DFT results

r²SCAN+rVV10 predicts that the band of the C-H stretch of CH2 bonded to C and N (the lower in wavenumber of 2 such; one mode per cell) at the reacting site after the step O-H* + SiMe3(NEt2) → O-SiMe2(NEt2)* + CH4 on hydroxylated α-cristobalite SiO₂(101) (single silanols, 4.9 OH/nm²) (cell area 1.6 nm²) (remark: the product may have lower forms) has an average length of the stretching bonds of 1.099 Å and a longitudinal Cartesian force constant between the bonded atoms of 27.8 eV/Å².